With RPBE//rev-vdW-DF2, we obtain for the reaction Ir(CH2CHCH2)(CH2CCH2)* → Ir(CH2CHCH2)* + CH2CCH2* on Ir(211) (remark: this method puts whole depositions too far uphill) a reaction energy (each species adsorbed separately) of -0.39 eV. With r²SCAN (VASP), we obtain for interstitial K at the (111) extrinsic stacking fault in germanium (Ge) in Fd$\bar{3}$m (defect charge +1, most favorable bulk site taken as zero) (remark: not checked against measurements) a site energy (0.4 Å from the fault's middle, beside 10 Ge) of -0.025 eV, a site energy (3.3 Å from the fault's middle, beside 6 Ge) of -1.287 eV and a site energy (6.2 Å from the fault's middle, beside 10 Ge) of -0.024 eV. Calculations on Ti on Mo's site in 2H-MoSe2 in P63/mmc (with the pure elements as reservoirs) with rev-vdW-DF2 with HSE06 band edges (remark: not checked against measurements) yield a formation energy with Fermi level in mid gap of -0.81 eV and a most stable charge with Fermi level in mid gap of -2 e. Calculations on the reaction Hf(MeCp)2Me(OMe) → Hf(MeCp)2(OMe)* + Me* (Hf(MeCp)2Me(OMe) = methoxo(methyl)bis(methylcyclopentadienyl)hafnium) on amorphous HfO$_{2}$ with 6.7 OH/nm² (surface cell area 1.19 nm²) with optB88-vdW//r²SCAN+rVV10 (remark: r2SCAN+rVV10 missed its lab check on barriers; a lower path may exist; one patch of a glass that a learned potential made; other bonds change too) yield an activation barrier (from the adsorbed state) of 1.78 eV and a transition-state energy (relative to the separated reactants) of 0.07 eV. Calculations on interstitial O in amorphous In-Ga-Zn oxide (In:Ga:Zn = 3:1:2) (at a site where it rests at charge 0 as a peroxide ion, with O bonded to In at 2.15 Å, In at 2.17 Å, and O bonded to Zn at 2.00 Å, In at 2.26 Å) with HISS (remark: a learned potential made the glass; not checked against measurements, and a related check on crystals missed; a single hole may be bound too weakly; one site in one model) yield a transition level below conduction band (0/-1) of 0.99 eV, a transition level below conduction band (-1/-2) of 1.79 eV, a transition level above valence band (0/-1) of 2.13 eV and a transition level above valence band (-1/-2) of 1.32 eV. With ωB97M-V with measured sublimation enthalpies and rev-vdW-DF2's formation energy of the solid, we obtain for the reaction TiCpCl3(g) + 4 Al(CH3)3(g) → Al3Ti(s) + AlCl3(g) + 17/5 CpH(g) + 103/10 H2(g) (remark: this method missed its lab check) a reaction enthalpy at 298 K of 5.79 eV. Calculations on the gas-phase reaction SeMe2 + NH3 → SeMe(NH2) + CH4 with transition-state theory on r²SCAN-D4//ωB97M-V (remark: not checked against measurements; the program warned about an electronic state; the barrier from the reactants' complex may be much higher) yield a log10 of the rate per molecule in s⁻¹ under 100 Pa of the co-reactant (200 °C) of -33.8, a log10 of the rate per molecule in s⁻¹ under 100 Pa of the co-reactant (300 °C) of -27.3 and a log10 of the rate per molecule in s⁻¹ under 100 Pa of the co-reactant (400 °C) of -22.7. Calculations on the gas-phase reaction RuCpEt(CO)2 + SiH4 → RuCpH(CO)2 + SiH3Et with ωB97M-V (remark: the program warned about an electronic state) yield a magnitude of the transition state's imaginary frequency of 569 cm-1, a Si-H distance in the transition state (breaking bond) of 1.568 Å, a Ru-C distance in the transition state (breaking bond) of 3.003 Å, a Ru-H distance in the transition state (forming bond) of 2.215 Å and a C-Si distance in the transition state (forming bond) of 2.364 Å.